Task: estimate the r2SCANh result for monoclinic Sr2NbO3N [P21, #4].
Answer: calculated band-gap energy 2.27 eV

Q: What does HSE give for alpha-AgSbS2 [C2/c]?
A: The calculated band-gap energy is 2.11 eV.
When AgSbS2 (C2/c) is measured, the band gap is 1.7 eV (miargyrite).

Q: What does HSE give for monoclinic PbB26O40 [C2, #5]?
A: The calculated band-gap energy is 4.66 eV.

Task: estimate the r²SCAN result for cubic HfFe4Sb [F-43m, #216].
Answer: calculated band-gap energy 0.00 eV

Q: What does GGA-PBE give for LuCu3S3 [R-3]?
A: The calculated band-gap energy is 1.16 eV.
As measured, LuCu3S3 (trigonal, P-3) has a band gap of 1.5 eV (thermal gap from conductivity).

Q: What does r2SCAN+D4 give for cubic PtP4F12 [I-43m, #217]?
A: The calculated band-gap energy is 5.55 eV.

Q: What does GGA-PBE give for rhombohedral CsHoTe2 [R-3m, #166] (remark: 4f levels left out)?
A: The calculated band-gap energy is 1.32 eV.

Q: What does r2SCAN+rVV10 give for rhombohedral CaNi(CN)2 [R3m, #160]?
A: The calculated band-gap energy is 0.00 eV.

Q: What does r2SCAN+U give for K2MgCrF6 [P42/mmc]?
A: The calculated band-gap energy is 0.85 eV.

Task: estimate the r2SCANh result for Mg4TiSiO8 [P21/m].
Answer: calculated band-gap energy 6.09 eV

Q: What does HSE give for K2CuSbSe4 [C2]?
A: The calculated band-gap energy is 1.79 eV.

Q: What does r2SCAN+rVV10 give for orthorhombic CsSmMnSe3 [Cmcm, #63] (remark: 4f levels left out)?
A: The calculated band-gap energy is 2.03 eV.

Q: What does r²SCAN give for orthorhombic ordered In0.25Ga0.75 [Pmc21, #26]?
A: The calculated band-gap energy is 0.00 eV.

Task: estimate the GGA-PBE result for tetragonal Cs2Ag2ZrTe4 [P42/mcm, #132].
Answer: calculated band-gap energy 1.50 eV

Task: estimate the HSE result for cubic Rb3TaTe4 [I-43m, #217].
Answer: calculated band-gap energy 2.02 eV

Task: estimate the HSE result for monoclinic Sr2CePtO6 [C2/m, #12].
Answer: calculated band-gap energy 3.18 eV

Task: estimate the HSE result for trigonal Y2ZnMn2N4 [P3m1, #156].
Answer: calculated band-gap energy 1.15 eV

Q: What does HSE give for Li2MgSiO4 [Pc]?
A: The calculated band-gap energy is 6.90 eV.

Task: estimate the HSE result for K2ZnI4 [P21/m].
Answer: calculated band-gap energy 4.19 eV

Q: What does r2SCANh give for tetragonal ordered Mg0.5Zn0.5S [I-42d, #122]?
A: The calculated band-gap energy is 4.02 eV.

Task: estimate the HSE result for triclinic PdTeBrCl [P-1, #2].
Answer: calculated band-gap energy 1.48 eV

Q: What does r2SCAN+rVV10 give for K2Be5C3N8 [Pmm2]?
A: The calculated band-gap energy is 2.28 eV.

Q: What does HSE give for tetragonal beryllium metaphosphate [I-42d, #122]?
A: The calculated band-gap energy is 8.28 eV.

Q: What does HSE give for BaTeF8 [I-4]?
A: The calculated band-gap energy is 5.26 eV.

Task: estimate the HSE result for orthorhombic Ta3NbSiTe4 [Pbam, #55].
Answer: calculated band-gap energy 0.00 eV

Q: What does r²SCAN give for monoclinic Rh4Si5 [P21/m, #11]?
A: The calculated band-gap energy is 0.00 eV.

Q: What does HSE give for orthorhombic CsSnBi [Imm2, #44]?
A: The calculated band-gap energy is 1.03 eV.

Task: estimate the LAK result for orthorhombic Rb2Zn3SiP4 [C222, #21].
Answer: calculated band-gap energy 1.17 eV

Task: estimate the r2SCAN+U result for triclinic Fe3VO6 [P-1, #2].
Answer: calculated band-gap energy 1.27 eV

Task: estimate the HSEsol result for CsTlSn2Se6 [P1].
Answer: calculated band-gap energy 1.74 eV

Q: What does r²SCAN give for tetragonal LiV4O8 [I-4m2, #119] (spin-restricted)?
A: The calculated band-gap energy is 0.00 eV.

Q: What does HSE give for ZnAl2O4 spinel [Fd-3m]?
A: The calculated band-gap energy is 5.99 eV.